crystal  system  method  remark  ΔETS (vs. separated reactants) [eV]  surface reaction barrier starting from the adsorbed state [eV]  E(adsorbed products) − E(separated reactants) [eV]  reaction energy between isolated reactants and isolated products [eV]
a-SiO2 (4.1 OH/nm²)  reaction O-[C4H12NSi]* + HfCpCl3 → O-Hf(C5H5)Cl2* + [C4H12NSi]Cl (HfCpCl3 = trichloro(cyclopentadienyl)hafnium) at a full inhibitor layer of bis(dimethylamino)dimethylsilane (bound by SiMe2(NMe2)2 + H* → SiC4H12N* + C2H7N; 2.1 per nm²), less one molecule per cell,, 1.45 nm² cell  rev-vdW-DF2//r2SCAN+rVV10  not checked against measurements; one patch of a glass that a learned potential made; the reference layer relaxed to a lower form; the slab has a lower form  1.13  1.79  0.13  0.33